{"compound": "the reaction MoO2(acac)2* → MoO2(CH3C(O)CC(CH3)O)(acac)* + H* on Mo(110) precovered with 9.1 O per nm²", "system": "1.75 nm² cell, acac: acetylacetonate", "method": "harmonic transition-state theory on RPBE//rev-vdW-DF2", "remark": "the barrier may be too high, as the path starts above the reactants' lowest state; may be too fast, as any rise to the separated fragments isn't counted", "log10(k1/s⁻¹), forward step, T = 200 °C": 0.6, "log10(k1/s⁻¹), forward step, T = 300 °C": 2.8, "log10(k1/s⁻¹), forward step, T = 400 °C": 4.4, "log10 γ (reaction probability per gas-phase collision with the surface, no blocking by the layer, 300 °C)": -8.5}
{"compound": "splitting of surface-bound HI into hydrogen and iodine adatoms on the (111) face of iridium already carrying 2.9 PF₃ per square nanometer", "system": "lateral cell area: 1.03 nm²", "method": "harmonic transition-state theory on RPBE//rev-vdW-DF2", "remark": "the saddle is mainly another motion than the bond's breaking", "log10(k1/s⁻¹), forward step, T = 200 °C": 10.1, "log10(k1/s⁻¹), forward step, T = 300 °C": 10.5, "log10(k1/s⁻¹), forward step, T = 400 °C": 10.8, "log10 kb (s⁻¹ per site, unit coverages) at 300 °C": -1.1}
{"compound": "adsorbed SiH₂I₂ → adsorbed SiHI₂ + adsorbed H on Ni/Si-terminated NiSi(111) bearing 1.9 Me-amd ligands per nm²", "system": "1.54 nm² cell, Me-amd: N,N'-dimethylacetamidinate", "method": "harmonic transition-state theory on RPBE//rev-vdW-DF2", "remark": "a pose with a barely broken bond is lower; an adsorbed state may be short-lived; it may split as it lands; the layer rearranges into a higher form than its reference, and a lower one may exist; the search may have missed a lower arrangement of the layer; getting through the layer probably has a higher barrier; only an estimate, as no saddle converged; the reactant is unbound in this method, so this means little", "log10(k1/s⁻¹), forward step, T = 200 °C": 7.2, "log10(k1/s⁻¹), forward step, T = 300 °C": 8.2, "log10(k1/s⁻¹), forward step, T = 400 °C": 8.9}
{"compound": "reaction Cu(iPr-amd)* + H* → Cu* + HiPr-amd* on Al-terminated θ-CuAl2(001) precovered with 16.4 H per nm²", "system": "1.83 nm² cell, HiPr-amd: N,N'-diisopropylacetamidine, iPr-amd: N,N'-diisopropylacetamidinate", "method": "harmonic transition-state theory on optB88-vdW//rev-vdW-DF2", "remark": "the same calculation in rev-vdW-DF2 missed its lab check on clean surfaces' barriers; the surface itself rearranges; the layer rearranges into a higher form than its reference, and a lower one may exist; the barrier may be too high, as the path starts above the reactants' lowest state; may include a further rebuilding of the surface; the barrier may be too low, as DFT didn't follow the whole path; may be too fast, as any rise to the separated fragments isn't counted", "lg(kf/s⁻¹) at 200 °C, site-normalised, unit coverages": -13.2, "lg(kf/s⁻¹) at 300 °C, site-normalised, unit coverages": -8.5, "lg(kf/s⁻¹) at 400 °C, site-normalised, unit coverages": -5.2}
{"compound": "reaction ZrCp2Cl2* + AlI2* → ZrCp2Cl* + AlClI2* on Al-terminated D023-ZrAl3(110)", "method": "harmonic transition-state theory on RPBE//rev-vdW-DF2", "remark": "a lower minimum lies just before the saddle", "lg(kf/s⁻¹) at 200 °C, site-normalised, unit coverages": 6.6, "lg(kf/s⁻¹) at 300 °C, site-normalised, unit coverages": 7.6, "lg(kf/s⁻¹) at 400 °C, site-normalised, unit coverages": 8.2}
{"compound": "splitting of an adsorbed C₂H₆ molecule into 2 CH₃ adspecies on Al/Ru-terminated RuAl(110)", "method": "harmonic transition-state theory on r2SCAN+rVV10//rev-vdW-DF2", "remark": "the same calculation in rev-vdW-DF2 missed its lab check on barriers; only an estimate, as no saddle converged; the slab's lower magnetic state isn't used", "log10(k1/s⁻¹), forward step, T = 200 °C": -9.9, "log10(k1/s⁻¹), forward step, T = 300 °C": -6.1, "log10(k1/s⁻¹), forward step, T = 400 °C": -3.4, "log10 kb (s⁻¹ per site, unit coverages) at 300 °C": -6.3, "log10 of the probability of reaction per surface impingement from the gas at 300 °C": -17.0}
{"compound": "Si₃H₈_ads + Cl_ads → SiH₃SiH₂SiH₂_ads + HCl_ads on the Si-terminated tetragonal MoSi₂(112) surface pre-covered by 8.1 chlorine atoms per square nanometre", "system": "lateral cell area: 1.24 nm²", "method": "harmonic transition-state theory on r2SCAN+rVV10//rev-vdW-DF2", "remark": "the same calculation in rev-vdW-DF2 missed its lab check on clean surfaces' barriers; the surface itself rearranges; the layer has a lower arrangement that the search missed; the barrier may be too high, as the path starts above the reactants' lowest state; the layer rearranges into a higher form than its reference, and a lower one may exist; may include a further rebuilding of the surface", "lg(kf/s⁻¹) at 200 °C, site-normalised, unit coverages": -8.4, "lg(kf/s⁻¹) at 300 °C, site-normalised, unit coverages": -4.8, "lg(kf/s⁻¹) at 400 °C, site-normalised, unit coverages": -2.2}
{"compound": "AlI₃* + CuI* → AlI₄* + Cu* step on the (001) facet of the η2 phase of CuAl with Al/Cu termination, Miller indices referred to axes b < c < a", "method": "harmonic transition-state theory on r2SCAN+rVV10//rev-vdW-DF2", "remark": "the same calculation in rev-vdW-DF2 missed its lab check on barriers; only an estimate, as no saddle converged; further bonds break past the saddle", "lg(kf/s⁻¹) at 200 °C, site-normalised, unit coverages": -0.6, "lg(kf/s⁻¹) at 300 °C, site-normalised, unit coverages": 1.8, "lg(kf/s⁻¹) at 400 °C, site-normalised, unit coverages": 3.4, "log10 kb (s⁻¹ per site, unit coverages) at 300 °C": 7.4}
{"compound": "decomposition of adsorbed SiF₂N(CH₃)₂ to adsorbed N(CH₃)₂ and adsorbed SiF₂ on Si/Ti-terminated Ti₅Si₃(0001)", "method": "harmonic transition-state theory on rev-vdW-DF2", "remark": "this method missed its lab check on barriers; the program warned about an electronic state; the barrier may be too low, as DFT didn't follow the whole path", "log10(k1/s⁻¹), forward step, T = 200 °C": 0.5, "log10(k1/s⁻¹), forward step, T = 300 °C": 2.7, "log10(k1/s⁻¹), forward step, T = 400 °C": 4.2, "log10 kb (s⁻¹ per site, unit coverages) at 300 °C": 1.9}
{"compound": "reaction Ti(N(CH3)2)3(Cp)* → Ti(CH3NCH2)(N(CH3)2)2(Cp)* + H* on Si-terminated C54-TiSi2(111) precovered with 13.2 H per nm²", "system": "lateral cell area: 1.82 nm²", "method": "harmonic transition-state theory on r2SCAN+rVV10//rev-vdW-DF2", "remark": "the same calculation in rev-vdW-DF2 missed its lab check on clean surfaces' barriers; the surface itself rearranges; the layer rearranges into a lower form than its reference; the layer has a lower arrangement that the search missed; counts from the reactant's rearranged layer; the top may be too high, as its layer is in a higher form than the reactant's; the search may have missed a lower arrangement of the layer; may include a further rebuilding of the surface; no saddle, and the path may rise further; may be too fast, as any rise to the separated fragments isn't counted", "log10(k1/s⁻¹), forward step, T = 200 °C": 0.4, "log10(k1/s⁻¹), forward step, T = 300 °C": 2.3, "log10(k1/s⁻¹), forward step, T = 400 °C": 3.7}
{"compound": "reaction NiCp(NO)* → Ni(cyclo[CCHCHCHCH])(NO)* + H* on Al/Ni-terminated NiAl(110) precovered with 2.1 CH3CH(CH2)CH3 per nm²", "system": "lateral cell area: 0.94 nm²", "method": "harmonic transition-state theory on optB88-vdW//rev-vdW-DF2", "remark": "the same calculation in rev-vdW-DF2 missed its lab check on clean surfaces' barriers; may be too fast, as any rise to the separated fragments isn't counted", "log10(k1/s⁻¹), forward step, T = 200 °C": -4.2, "log10(k1/s⁻¹), forward step, T = 300 °C": -1.2, "log10(k1/s⁻¹), forward step, T = 400 °C": 0.9, "log10 γ (reaction probability per gas-phase collision with the surface, no blocking by the layer, 300 °C)": 0.0}
{"compound": "H-transfer step from adsorbed CH₃C(O)CHCCCH to the Rh(100) surface, CH₃C(O)CHCCCH* → CH₂C(O)CHCCCH* + H*", "method": "harmonic transition-state theory on r2SCAN+rVV10//rev-vdW-DF2", "remark": "the same calculation in rev-vdW-DF2 missed its lab check on barriers", "log10(k1/s⁻¹), forward step, T = 200 °C": 10.0, "log10(k1/s⁻¹), forward step, T = 300 °C": 10.4, "log10(k1/s⁻¹), forward step, T = 400 °C": 10.7, "log10 kb (s⁻¹ per site, unit coverages) at 300 °C": 7.2}
{"compound": "decomposition of adsorbed SiH₃CH₃ to adsorbed CH₃ and adsorbed SiH₃ on Co/Si-terminated CoSi₂(110)", "method": "harmonic transition-state theory on RPBE//rev-vdW-DF2", "remark": "it probably has a faster way to split; only an estimate, as no saddle converged; the reactant is unbound in this method, so this means little", "log10(k1/s⁻¹), forward step, T = 200 °C": 1.4, "log10(k1/s⁻¹), forward step, T = 300 °C": 3.0, "log10(k1/s⁻¹), forward step, T = 400 °C": 4.1}
{"compound": "RuCl₄* → RuCl₃* + Cl* on Ru(0001) precovered with 23.6 B/nm²", "system": "lateral cell area: 1.02 nm²", "method": "harmonic transition-state theory on rev-vdW-DF2", "remark": "this method missed its lab check on clean surfaces' barriers; the surface itself rearranges; a bond is so stretched that an adsorbate may be little more than its pieces; an adsorbed state may be short-lived; the layer has a lower arrangement that the search missed; the barrier may be far too high, as the path may not begin at the reactant's lowest pose; the layer rearranges into a higher form than its reference, and a lower one may exist; the search may have missed a lower arrangement of the layer; may be too fast, as any rise to the separated fragments isn't counted", "log10(k1/s⁻¹), forward step, T = 200 °C": 7.5, "log10(k1/s⁻¹), forward step, T = 300 °C": 8.4, "log10(k1/s⁻¹), forward step, T = 400 °C": 9.0}
{"compound": "NH₂_ad → NH_ad + H_ad on the (010) facet of ScSi terminated by both Sc and Si (axis lengths c < a < b)", "method": "harmonic transition-state theory on optB88-vdW//rev-vdW-DF2", "remark": "the same calculation in rev-vdW-DF2 missed its lab check on barriers", "log10(k1/s⁻¹), forward step, T = 200 °C": -5.4, "log10(k1/s⁻¹), forward step, T = 300 °C": -2.1, "log10(k1/s⁻¹), forward step, T = 400 °C": 0.3, "log10 kb (s⁻¹ per site, unit coverages) at 300 °C": 1.6}
{"compound": "the reaction Al(C2H5)3* → Al(C2H5)2* + C2H5* on Al-terminated γ-TiAl(110) precovered with 3.7 N(CH3)2 per nm²", "system": "1.37 nm² cell", "method": "harmonic transition-state theory on RPBE//rev-vdW-DF2", "remark": "it may split as it lands; the barrier may be far too high, as the path may not begin at the reactant's lowest pose; the layer rearranges into a higher form than its reference, and a lower one may exist; getting through the layer probably has a higher barrier; may be too fast, as any rise to the separated fragments isn't counted; the reactant is unbound in this method, so this means little", "log10(k1/s⁻¹), forward step, T = 200 °C": -7.4, "log10(k1/s⁻¹), forward step, T = 300 °C": -4.2, "log10(k1/s⁻¹), forward step, T = 400 °C": -2.0}
{"compound": "reaction Zr(MeCp)(CH3)* → Zr(MeCp)* + CH3* on Si-terminated ZrSi2(021) (axes c < a < b)", "method": "harmonic transition-state theory on rev-vdW-DF2", "remark": "this method missed its lab check on barriers", "log10(k1/s⁻¹), forward step, T = 200 °C": 10.8, "log10(k1/s⁻¹), forward step, T = 300 °C": 11.2, "log10(k1/s⁻¹), forward step, T = 400 °C": 11.5, "log10 kb (s⁻¹ per site, unit coverages) at 300 °C": 1.1}
{"compound": "reaction Co(tmeda)Cl2* → Co(tmeda)Cl* + Cl* on Co/Si-terminated CoSi(100) precovered with 3.8 I per nm²", "system": "1.56 nm² cell, tmeda: tetramethylethylenediamine", "method": "harmonic transition-state theory on RPBE//rev-vdW-DF2", "remark": "the search may have missed a lower arrangement of the layer; may be too fast, as any rise to the separated fragments isn't counted", "log10(k1/s⁻¹), forward step, T = 200 °C": 6.0, "log10(k1/s⁻¹), forward step, T = 300 °C": 7.1, "log10(k1/s⁻¹), forward step, T = 400 °C": 7.9}
{"compound": "Hf(NH₃)F₄* → Hf(NH₂)(HF)F₃* on Hf/N-terminated HfN(100)", "method": "harmonic transition-state theory on optB88-vdW//rev-vdW-DF2", "remark": "the same calculation in rev-vdW-DF2 missed its lab check on barriers", "log10(k1/s⁻¹), forward step, T = 200 °C": -3.5, "log10(k1/s⁻¹), forward step, T = 300 °C": -0.8, "log10(k1/s⁻¹), forward step, T = 400 °C": 1.2, "decadic logarithm of the backward rate coefficient in s⁻¹ at 300 °C": 12.1}
{"compound": "cleavage of Al(CH₃)₂Cl* into Al(CH₃)₂* and Cl* on Al₃Sc(111) with Al/Sc termination and 3.0 preadsorbed Cp per nm²", "system": "lateral cell area: 2.03 nm²", "method": "harmonic transition-state theory on RPBE//rev-vdW-DF2", "remark": "the surface itself rearranges; the saddle has no imaginary mode on a rigid slab; may include a further rebuilding of the surface; may be too fast, as any rise to the separated fragments isn't counted; the reactant is unbound in this method, so this means little", "log10(k1/s⁻¹), forward step, T = 200 °C": 7.8, "log10(k1/s⁻¹), forward step, T = 300 °C": 8.6, "log10(k1/s⁻¹), forward step, T = 400 °C": 9.1}
{"compound": "reaction Ti(HN(CH3)2)(N(CH3)2)2CpN* → Ti(N(CH3)2)2CpN* + HN(CH3)2* on N/Ti-terminated TiN(100)", "method": "harmonic transition-state theory on optB88-vdW//rev-vdW-DF2", "remark": "the same calculation in rev-vdW-DF2 missed its lab check on barriers; only an estimate, as no saddle converged", "log10(k1/s⁻¹), forward step, T = 200 °C": 9.4, "log10(k1/s⁻¹), forward step, T = 300 °C": 9.9, "log10(k1/s⁻¹), forward step, T = 400 °C": 10.3, "log10 kb (s⁻¹ per site, unit coverages) at 300 °C": 0.7}
{"compound": "AlH₂(dmap)* dissociation to AlH₂* + dmap* on Ni(111)", "system": "dmap: 1-dimethylamino-2-propoxide", "method": "harmonic transition-state theory on optB88-vdW//rev-vdW-DF2", "remark": "the same calculation in rev-vdW-DF2 missed its lab check on barriers; only an estimate, as no saddle converged; a reactant or product has no intact minimum; further bonds break past the saddle", "log10(k1/s⁻¹), forward step, T = 200 °C": -4.5, "log10(k1/s⁻¹), forward step, T = 300 °C": -1.5, "log10(k1/s⁻¹), forward step, T = 400 °C": 0.6, "log10 of the probability of reaction per surface impingement from the gas at 300 °C": 0.0}